When an O–S defect pair (O_i–S_C) in 4H-SiC (4H polytype, charge 0, on the C site with 4 Si at 1.89 Å, atom: S with 4 Si at 2.07 to 2.27 Å and 1 O at 2.29 Å, part of the defect) is calculated with HSE06 ΔSCF on r²SCAN geometries (remark: such values missed their lab check, which had only other elements), the S 2p core-level binding energy shift relative to substitutional S on the C site in charge state +2 is -1.67 eV.

We ran PBEsol ΔSCF on r²SCAN geometries on a Cu–S defect pair (Cu_i–S_O) in monoclinic HfO2 (charge -1, on the O site with 3 Hf at 2.04 to 2.14 Å, atom: S with 4 Hf at 2.38 to 2.69 Å, 1 Cu at 2.49 Å and 7 O at 2.57 to 3.00 Å, part of the defect) (remark: such values missed their lab check, which had only other elements) and found that its S 2p core-level binding energy shift relative to substitutional S on the O site in charge state 0 is -0.20 eV.

When an S atom (bonded to 1 S at 2.02 Å and 3 Mo at 2.39 to 2.40 Å; bonded to the added S; 1.4 Å into the monolayer MoS2 from the interface) at S on O's site (charge +2; 0.6 Å into the amorphous Al2O3 from the interface) in a stack of amorphous Al2O3/monolayer MoS2 stack is calculated with HSE06 ΔSCF on HSE06+D3(BJ) geometries (remark: atoms' shifts narrowly missed their lab check; one small model of the interface; includes a wider rearrangement of the stack; atoms move off their sites), the change in the same atom's S 2p binding energy on introducing the defect is 2.41 eV.

We ran HSE06 ΔSCF on r²SCAN geometries on a vacant S site (Va_S) in zinc-blende ZnS (charge -2, atom: S with 4 Zn at 2.32 to 2.73 Å, 3.6 Å from the defect) (remark: such values missed their lab check, which had only other elements) and found that its S 2p BE shift vs. pristine crystal is -0.97 eV.